formula & space group & system & functional & remark & energy of formation [eV/atom] \\
\hline
AgLi$_{2}$Cl$_{3}$ & C2/m, No. 12 & - & BLYP & - & -1.63 \\
ZrW$_{3}$S$_{6}$Se$_{2}$ & Imm2, No. 44 & - & rev-vdW-DF2 & - & -0.97 \\
MgHgS$_{2}$ & P3m1, No. 156 & - & SevenNet-l3i5+D3(BJ) (machine-learned potential) & - & -0.83 \\
AuPtGe$_{2}$ & Pnnm, No. 58 & - & PBEsol & - & -0.20 \\
VS2 & Pbcn & - & PBEsol & - & -0.91 \\
Zr$_{3}$HfN$_{4}$ & Pm$\bar{3}$m, No. 221 & - & MACE-MPA-0 (machine-learned potential) & - & -1.76 \\
PbSn & Fm$\bar{3}$m, No. 225 & - & PBE & - & 0.15 \\
Cd$_{4}$Te$_{3}$Se & P$\bar{4}$3m, No. 215 & - & PBEsol & - & -0.41 \\
Hf$_{4}$Se$_{5}$Te$_{3}$ & Cm, No. 8 & Cm chemical order, 46% hetero-pairs & SevenNet-l3i5 (machine-learned potential) & doubtful: it includes the strain energy of another functional's geometry & -1.14 \\
WMoSe6 & P4mm & - & PBEsol & doubtful: it relaxed to a cell whose proportions differ from the given one's by over 8% & 0.20 \\
Al$_{2}$CuInO$_{4}$ & P$\bar{6}$m2, No. 187 & - & PBE & - & -2.08 \\
Te$_{3}$O$_{5}$Se$_{4}$ & Amm2, No. 38 & - & r²SCAN & doubtful: it includes the strain energy of another functional's geometry & -0.23 \\
Al$_{7}$Fe$_{3}$Ge$_{3}$ & P6$_{3}$/mmc, No. 194 & - & PBE & - & -0.18 \\
ZnW$_{6}$SiTe$_{6}$ & P$\bar{6}$, No. 174 & - & PET-OMAD-S (machine-learned potential) & - & 0.18 \\
WPtSe$_{2}$Te$_{2}$ & Pm, No. 6 & - & TPSS & doubtful: it includes the strain energy of another functional's geometry & -0.14 \\
Mo$_{7}$WN$_{8}$ & P3m1, No. 156 & - & LDA & doubtful: it includes the strain energy of another functional's geometry & -0.81 \\
B$_{4}$N$_{3}$P & P$\bar{6}$m2, No. 187 & - & LDA & - & -0.53 \\
RbTiOSe & Pmm2 & - & r²SCAN & doubtful: it includes the strain energy of another functional's geometry & -1.76 \\
B2NAs & P-6m2 & - & LDA & - & 0.66 \\
Zr$_{2}$Hf$_{3}$Si$_{4}$N & R3m, No. 160 & - & PBE & doubtful: it includes the strain energy of another functional's geometry & -0.69 \\
AlSc$_{3}$N$_{4}$ & P$\bar{6}$m2, No. 187 & - & LDA & doubtful: it includes the strain energy of another functional's geometry & -1.94 \\
SnAg & R$\bar{3}$m, No. 166 & - & r²SCAN & doubtful: it includes the strain energy of another functional's geometry & 0.13 \\
NiNbSi$_{4}$ & F222, No. 22 & - & PBE & - & -0.12 \\
Cd$_{5}$Se$_{2}$Te$_{3}$ & R3m, No. 160 & - & PBE & - & -0.60 \\